Simulation summary

- HfGeO4 [P2_1/c, #14]: r²SCAN formation energy -2.6 eV per atom
- ordered NaBa1.5Sr1.5CaB3N6 [R-3m, #166], (01-12) face: r²SCAN surface energy 0.9 J/m²
- BiYO [P4/nmm, #129]: r²SCAN shear modulus 28 GPa, Young's modulus 75 GPa
- Sn8In2Ir5K2 [P-3m1, #164]: r2SCAN+rVV10 mean surface energy of the equilibrium shape 0.35 J/m², share of the equilibrium shape on its main form of face 70 %, flatness of the equilibrium shape 4.54, elongation of the equilibrium shape 1, sphericity of the equilibrium shape 0.63, formation energy of a 5 nm particle -0.152 eV per atom
- Al13Ti5Hf2 [P4/mmm, #123], H_i: r²SCAN binding energy of one added H atom 0.86 eV, volume that one added H atom takes up 0.0 Å³, change of the cell's net moment with one H atom added 0.03 μB
- Al2Ni6Ho3 [Im-3m, #229]: r²SCAN density 8.72 g/cm³, energy above competing phases -24 meV/atom, states at Fermi level 0.53 per eV per atom
- Ta6Mn2Zn3O20 [P1, #1]: r2SCAN+U shear modulus 60 GPa, Young's modulus 159 GPa
- PdNi2N [P6_3/mmc, #194]: a learned potential, on a structure that the potential relaxed and DFT didn't volume by a learned potential, on a structure that it relaxed and DFT didn't 10.60 Å³ per atom, formation energy by a learned potential, on a structure that it relaxed and DFT didn't 0.154 eV per atom, energy above rivals by a learned potential, on a structure that it relaxed and DFT didn't 189 meV per atom
- Mg4Ir6PtAs6 [Im-3m]: r²SCAN formation energy -0.5 eV per atom
- VAl3O6 [R3, #146]: HSE calculated least direct gap 3.42 eV
- Cu3La [R-3m, #166], (0001) face: r2SCAN+rVV10 work function 2.6 eV
- Li5AuO4 [C2/m], (110) surface: r²SCAN surface energy 0.6 J/m²